First-principles data

crystal & symmetry & case & functional & remark & result & lab value \\
\hline
Ti$_3$IrPdIn$_3$ & P$\bar{6}$ & Mo$_{Ti}$, 1-in-9 replacement & vdW-DF2 & doubtful: it includes the strain energy of another functional's geometry & substitution energy 1.47 eV & - \\
YTiSi$_2$O$_7$ & C2 & - & optB86b-vdW+U & - & calculated gap between filled and empty levels 2.295 eV & - \\
Na$_3$HClF & C2/m & - & HSEsol & doubtful & hole mass (harmonic mean over directions) 2.167 m_e & - \\
HgCd$_2$SSe$_2$ & P1 & - & HSE06 & - & lattice constant a 14.23 Å; lattice constant b 4.293 Å; lattice constant c 6.065 Å; density 6.098 g/cm³; mean distance to the nearest neighbour 2.591 Å; mean distance from Cd to its 4 nearest neighbours 2.621 Å & - \\
ScCuIn & P31m & neutral V$_{Cu}$ (next to 6 In and 3 Sc), 27 atoms/cell & OFR2 & - & density of states within about 0.4 eV of the Fermi level 0.521 states/eV per atom & - \\
ZrRu$_2$Si$_2$ & I4/mmm & neutral V$_{Ru}$, 25-atom simulation cell, with respect to the elemental phases & optB88-vdW & doubtful: it includes the strain energy of another functional's geometry & formation energy 1.69 eV & - \\
BeTlCl3 & C2/m & - & PET-OMat-S (machine-learned potential) & - & shear modulus (Hill average) 3.29 GPa; Young's modulus (Hill average) 8.47 GPa; Poisson's ratio (Hill average) 0.289; longitudinal speed of sound in a polycrystal 1.700 km/s; transverse speed of sound in a polycrystal 0.926 km/s; elastic Debye temperature 101.6 K & - \\
SrMgSe$_2$(11$\bar{2}$0) slab & R$\bar{3}$m & 10.3 Å thick film & PBEsol+D3 & - & ionization potential 4.02 eV & - \\
YVO4 & I41/amd & - & r²SCAN-L & - & calculated widest gap near the Fermi level 3.007 eV; calculated gap between filled and empty levels 3.007 eV & optical gap 4.0 eV (approximate absorption edge) \\
Tl$_6$SI$_4$ & P4/mnc & Cl$_{I}$, 1-in-16 replacement & CAM-B3LYP & - & calculated widest gap near the Fermi level 4.763 eV; calculated gap between filled and empty levels 4.763 eV & undoped Tl6SI4 (P4/mnc): band gap 2.1 eV \\
HgCN$_2$ & P2$_1$/c & Ge$_{N}$ (3-fold site), 1-in-16 replacement & rMS-RPBEl & doubtful: it includes the strain energy of another functional's geometry & substitution energy 0.14 eV & - \\
ZrWMo$_2$S$_8$ & P$\bar{6}$m2 & Fe$_{Mo}$, 1-in-6 replacement & HSE06 & doubtful: it includes the strain energy of another functional's geometry & substitution energy 3.88 eV & - \\
OsCl4 & Cmmm & - & mTASK & - & largest spin moment on one atom 1.608 μB & - \\
AgAlTe$_2$ & I$\bar{4}$2d & Cr$_{Al}$, 1-in-10 replacement & HSE12 & - & calculated widest gap near the Fermi level 1.355 eV; net spin moment of the cell 3 μB; largest spin moment on one atom 3.657 μB & undoped AgAlTe2 (chalcopyrite, I-42d): band gap 2.27 eV (direct) \\
MnCoPt$_4$Ni$_8$ & P$\bar{1}$ & - & HSE06 & doubtful: the run may have ended in a false, metastable or unconverged electronic or spin state & net magnetic moment 1.01 μB per atom & - \\
VOF & P41212 & (001) surface, 4.6 Å film & WC & - & net magnetic moment 0.67 μB per atom & - \\
HfTi$_2$SiO$_8$(010) slab & Cmm2 & 9.7 Å thick film & HSE06 & - & electron affinity 5.21 eV & - \\
Mn$_2$ZrWO$_8$ & Cmmm & - & GAM & not the ground state & net magnetic moment 0.67 μB per atom & - \\
Ca2BiF & P4/nmm & - & HSE06 & - & calculated band gap 1.51 eV & - \\
Ba$_2$IrAuGe(110) slab & P4/nmm & 6.5 Å thick film & HSE12s & - & work function 2.50 eV & - \\
Cd$_2$HgZnSe$_4$ & Amm2 & neutral V$_{Hg}$, 32 atoms/cell & HISS & - & calculated gap between filled and empty levels 0.000 eV; largest spin moment on one atom 0.308 μB & - \\
Heusler MnFe$_2$Al & Fm$\bar{3}$m & Pb$_{Al}$, 1-in-8 replacement & PBEsol+DMFT & not the ground state & largest lasting moment of a d shell in the paramagnet 2.499 μB; largest instantaneous moment of a d shell 2.910 μB & - \\
Ga$_3$AlAs$_4$ & R3m & - & HSE06 & - & calculated widest gap near the Fermi level 1.545 eV; calculated gap between filled and empty levels 1.545 eV & Ga0.75Al0.25As (alloy, F-43m): band gap 1.81 eV (film, 300 K, direct, reflectivity) \\
Pd$_7$Cu$_3$ & C2/m & neutral V$_{Pd}$ (site 1 of 4), 30 atoms/cell & PBEsol & - & density of states within about 0.4 eV of the Fermi level 1.075 states/eV per atom & - \\
YGaF$_6$(001) slab & Fm$\bar{3}$m & 12.2 Å thick film & HSE06 & - & mean distance to the nearest neighbour 1.915 Å; distance between the film's outermost nuclei 11.82 Å; shortest distance between two atoms 1.767 Å & - \\
Zr6AgIn & Pm-3 & neutral Ag vacancy, 32-atom cell & HSE06 & - & density of states within about 0.4 eV of the Fermi level 0.813 states/eV per atom & - \\
HfPd$_8$Al$_2$ & Immm & neutral Hf$_{i}$, 33 atoms/cell & r2SCAN & - & density of states within about 0.4 eV of the Fermi level 0.287 states/eV per atom & - \\
MoFeRhNi & I$\bar{4}$m2 & neutral Mo$_{Ni}$, 36-atom simulation cell, with respect to the elemental phases & SOGGA11 & doubtful: it includes the strain energy of another functional's geometry & formation energy 0.97 eV & - \\
TiNb2Mo3 & P4/mmm & - & r2SCAN & - & volume 16.4 Å³ per atom & - \\
Nb$_{12}$Se$_3$S & Fm$\bar{3}$ & - & r2SCAN & - & calculated band gap 0.00 eV & - \\
ScIn3S6 & R3 & As substituting for S (site 2 of 2), 1 in 18 & r2SCAN & - & lattice constant a 6.578 Å; lattice constant c 17.82 Å; mean distance from the doped site to its 4 nearest neighbours 2.759 Å; change in volume per atom 1.306 % & - \\
SrNiTeO$_6$(11$\bar{2}$0) slab & P312 & 7.5 Å thick film & HSE06 & doubtful: the cells may be in different spin or electronic states, so their differences needn't come from the stated change & calculated smallest direct gap 2.057 eV & - \\